Computed values

## elemental silicon [P6₃/mmc, hexagonal], substitutional Tl on the Si site at the I3 (T2) (0001) stacking fault, charge state -1
PBEsol on rescaled r2SCAN geometries (VASP) results
remark: not checked against measurements
segregation energy at the site closest to the fault plane (negative = bound): 0.012 eV

## CF₄ adsorbed on the hydroxylated α-Al₂O₃ (0001) surface (15.3 bridging OH nm⁻²), molecular adsorbate, areal density 0.73 nm⁻²
r2SCAN+rVV10 results
Bader charge on the adsorbate (net, positive for electron loss): -0.02 e
vacuum level shift upon adsorption: 0.01 eV